First-principles data

Crystal; System; Theory; Remark; Result
methylated amorphous SiO2 (a model of SiOCH), with 2.8 Si-CH3 and 1.4 OH per nm²; reaction O-H* + TiI4 → O-TiI3* + HI, 1.45 nm² cell; ωB97M-V//r2SCAN+rVV10 with a CCSD(T) cluster correction; "r2SCAN+rVV10 missed its lab check on barriers; one patch of a glass that a learned potential made; the slab may have a lower form"; transition-state energy (relative to the separated reactants) -0.06 eV
non-crystalline InGaZnO4 formed by cooling at 270 kelvin per picosecond; O atom (bonded to 2 In and 1 Ga at 2.00 to 2.15 Å), defect-free, quenched sample 7; DFT (r2SCAN); "such values missed their lab check; a learned potential made the glass"; "quadrupole coupling C_Q of ¹⁷O 5.28 MHz; field-gradient asymmetry η 0.63"
4H-SiC; point defect Pt_i, in its lowest form at each charge; hybrid DFT (HSE06); not checked against measurements; "relaxation volume (charge +2, Fermi level at the valence band top) 20.8 Å³; relaxation volume (charge +2, Fermi level at the conduction band bottom) 21.6 Å³; slope of the formation energy with tensile biaxial strain in the (001) plane (charge +2, Fermi level at the valence band top) -606 meV/%; slope of the formation energy with tensile strain under uniaxial stress along [100] (charge +2, Fermi level at the valence band top, minimum over orientations) -253 meV/%; slope of the formation energy with tensile strain under uniaxial stress along [100] (charge +2, Fermi level at the valence band top, maximum over orientations) -233 meV/%"
wet chemical oxidation of the Ge-Si bond in SiGe (cluster model GeF3-SiH3) by aqueous H2O2; 3 further explicit waters, etchant at 1 mol/L, multistep oxidation; LC-ωPBE-D3(BJ)/SMD//B3LYP-D4; "this method missed its lab check; another path, with a much lower barrier, may be taken instead; ωB97M-V's barriers for Ge and SiGe are far above those from measured etch rates"; "Gibbs energy barrier at 25 °C (largest rise from the reactants or any minimum reached first) 76.4 kJ/mol; log10 of the Eyring rate per bond in s⁻¹ (25 °C, 1 mol/L of etchant) -0.6"